amorphous In-Zn-O with In:Zn = 1:1, O atom (bonded to 1 In and 3 Zn at 1.95 to 2.15 Å), no defects, quench #3
functional: HSE06 on r²SCAN geometries
remark: such values missed their lab check; a learned potential made the glass
quadrupole coupling C_Q of ¹⁷O: 2.87 MHz

the third transition state in the aqueous cleavage of the Si-Si bond of SiH(OH)-Si on an edge of a ten-atom cage cut from silicon and capped with H, as on a (100) face (a cluster model of silicon) by HF2⁻, 3 further explicit waters, etchant at 1 mol/L, associative path; at this point: H transfer
functional: B3LYP-D4/C-PCM
Si-Si distance (bond to the leaving group): 4.164 Å
magnitude of the imaginary frequency: 932 cm-1

amorphous 1:1:2 indium-gallium-zinc oxide, O atom (neighbours Ga at 1.86 Å (which has 4 O), Zn at 1.91 Å (4 O), In at 2.13 Å (3 O); 3.41 Å from the defect) at an O vacancy (charge 0; the missing O was bonded to 1 In, 1 Ga and 2 Zn; nearest metals In at 1.5 Å, Zn at 2.2 Å, Zn at 2.3 Å, Ga at 2.7 Å and Zn at 3.5 Å)
functional: r²SCAN ΔSCF
remark: not checked against measurements; a learned potential made the glass
core-level O 1s binding-energy shift (relative to its element's mean in the defect-free film): -0.47 eV

SiH<sub>3</sub>⁺ + Al(SiH<sub>3</sub>)<sub>2</sub> + 2e⁻ fragmentation channel of gas-phase Al(SiH<sub>3</sub>)<sub>3</sub> under electron impact
functional: CCSD(T)//ωB97X-D3(BJ)
remark: not checked against measurements
thermochemical threshold energy at 0 K: 10.97 eV

clean amorphous HfO<sub>2</sub> surface, reaction Hf* + 4 CH3OH(g) → Hf vacancy holding 4 H + Hf(OCH3)4(g) at a top Hf atom (originally bonded to 5 O), 1.19 nm² supercell
functional: r²SCAN+rVV10
remark: this method missed its lab check on which materials etch; one patch of a glass that a learned potential made
overall reaction energy per atom removed: -2.07 eV

rutile TiO2 with 1 Gd for Ti and 1 F for O in 8 formula units, lowest arrangement found, stress-free, space group P1
functional: HSE06 on r²SCAN+rVV10 geometries
remark: not checked against measurements; 4f levels left out
computed band gap: 3.81 eV

nitrogen incorporated in place of oxygen in an amorphous oxide of In, Ga and Zn in the atomic ratio 1:4:1, charge -1, as a nitride ion, with N bonded to Ga at 1.82 Å, Ga at 1.83 Å, In at 2.12 Å
functional: r2SCAN meta-GGA
remark: a learned potential made the glass
highest harmonic wavenumber of the defect's atoms, with the host held: 852 cm-1
Bader charge of that N: -1.62 e

regular Si-O bond near the interface of orthorhombic Hf0.5Zr0.5O2(100) on amorphous SiO2, 0.6 Å into the amorphous SiO2 from interface 1, total charge 0, reaction: among the atoms of Si-O + HF, a step that breaks Hf-O, Hf-O, Si-O, Si-F and O-H and forms Hf-O, Hf-O, Si-F, Si-O and O-H
functional: r²SCAN+rVV10
remark: one path at one site in one model; may include a change elsewhere in the stack; not checked against measurements
reaction energy (final less initial state): 1.97 eV

the reaction SiH* → H* + Si* on Co(0001)
functional: optB88-vdW//rev-vdW-DF2
remark: not checked against measurements
reaction energy (each species adsorbed separately): -0.11 eV

OH-terminated amorphous Al<sub>2</sub>O<sub>3</sub> (7.2 OH nm⁻²), surface O atom (bonded to 2 Al; 4.9 Å below the adsorbate-free surface's top heavy atom) beside reacted Hf(NEtMe)4 (turned into C12H33HfN4 (with H from the slab, on O)), adsorbate coverage of 0.45 per nm²
functional: r²SCAN on r²SCAN+rVV10 geometries
remark: one small patch, and a learned potential made the glass; the surface is metastable, as it has a lower form; other products may be lower
Bader charge of O (ground state): -1.64 e
Bader charge of O (with the core hole, counting its charge): -0.91 e

4H-silicon carbide (space group P6<sub>3</sub>mc, No. 186), O<sub>C</sub>-V<sub>Si</sub> complex, 4H polytype, charge -1, spin 1/2, on the hexagonal site of C and the quasi-cubic site of Si, about C1 symmetry, nucleus: Si with 4 C at 1.84 to 1.90 Å, 1.84 Å from the atom with the most spin
functional: r²SCAN on HSE06 geometries
remark: the isotropic part lacks core polarization
isotropic ²⁹Si hyperfine coupling a: 29.2 MHz
axial ²⁹Si hyperfine coupling b (A∥ = a + 2b): -1.29 MHz

non-crystalline InGaZnO<sub>4</sub> formed by cooling at 3 kelvin per picosecond, In atom (bonded to 5 O; 3.06 Å from the defect) at interstitial H (charge +1; as a hydroxyl; nearest metals Ga at 2.3 Å, Ga at 2.6 Å, In at 2.8 Å, In at 3.1 Å and In at 3.1 Å)
functional: HSE06 on r²SCAN geometries
remark: such values missed their lab check, which had only other elements; a learned potential made the glass; the sign means little, as η is near 1
quadrupole coupling C_Q of ¹¹⁵In: 207 MHz